LMBJ run on SrCaMoO5 (space group P1) finished: theoretical Eg^dir = 3.870 eV
vdW-DF-cx run on BaGa2B2O7 (space group R32) finished: theoretical Eg^dir = 3.997 eV
r²SCAN+D3(BJ)-ATM run on C8H6F3NO (space group P-1), pressure: 1.5 GPa finished: theoretical Eg^dir = 3.572 eV
vdW-DF run on C5H5BO4 (space group P21/c), -2.4% biaxial strain in the (001) plane finished: theoretical Eg^dir = 2.543 eV
HSE06+D3(BJ) run on CH4N2Se (space group P4/nmm) finished: theoretical Eg^dir = 4.778 eV
DFT (LDA) run on C4H6As10 (space group P21/c), pressure: 0.5 GPa finished: theoretical Eg^dir = 0.147 eV
DFT-HSE06 run on ScBi3Ti2O9 (space group C2/m) (remark: doubtful) finished: theoretical Eg^dir = 0.659 eV
HISS run on COS (space group R3m), pressure: 1 GPa finished: theoretical Eg^dir = 6.763 eV